Q: What does r2SCAN+D3(BJ) give for ZrSn₃TeS₇ (Pm) (remark: doubtful: it includes the strain energy of another functional's geometry)?
A: The excess enthalpy over a mechanical mixture of P2/m ZrSn₃S₈ and P2/m ZrSn₃Te₈ is 8.421 meV per atom.